r2SCAN predicts that Mg2BiN (space group R-3m, No. 166) has an electronic density of states near the Fermi level (within about 0.4 eV) of 0.108 states/eV per atom.